[PBEsol on HSE06 geometries] baddeleyite (ZrO2), Ir substitutional on Zr, charge -2, spin 1/2, about C1 symmetry, nucleus: Zr with 7 O at 2.06 to 2.29 Å and 1 Ir at 2.83 Å, 2.83 Å from the atom with the most spin (remark: this charge is never the stable one): ∫(ρ↑ − ρ↓) dV over the atom's Voronoi cell = -0.005 electrons
[HSE06 on r2SCAN geometries] a-InGaZnO4 (low density, 5.53 g/cc), In atom (neighbours O at 2.08, 2.09, 2.11, 2.12 and 2.30 Å; nearest metal Zn at 3.08 Å; 4.62 Å from the defect) at an O vacancy holding one H (charge 0; as H on metal; the missing O was bonded to 1 In, 1 Ga and 1 Zn; nearest metals Ga at 1.7 Å, Zn at 2.2 Å, In at 2.3 Å, Ga at 2.8 Å and Ga at 3.3 Å) (remark: not checked against measurements; a learned potential made the glass; it may ionize in a larger cell; this method's Ga and In couplings were 30 to 70% too small in two measured radicals; the isotropic part lacks core polarization; this form is never the stable one in HSE06): isotropic hyperfine interaction with the indium-115 nucleus = 159 MHz, ¹¹⁵In hyperfine coupling tensor principal component (smallest in magnitude) = 157 MHz, principal ¹¹⁵In hyperfine coupling constant of intermediate magnitude = 158 MHz, largest-magnitude principal value of the ¹¹⁵In hyperfine tensor = 161 MHz